Calculated properties

ordered Ge0.5Si0.5O2 (space group P321), -2.4% (0001) biaxial strain, out-of-plane dimension fixed | HSE06@PBE | computed smallest direct gap: 6.064 eV
CoFe (space group Amm2), uniaxial [001] strain of -0.5% | DFT (PBE) | unit-cell parameter a: 2.838 Å | lattice parameter b: 4.017 Å | cell parameter along the c axis: 11.99 Å | theoretical density: 8.368 g/cm^3 | mean NN distance: 2.431 Å | d_min(Fe–first shell): 2.423 Å; vs measured: unstrained CoFe (wairauite, Pm-3m): density 8.23 g/cm³ (calculated from X-ray cell)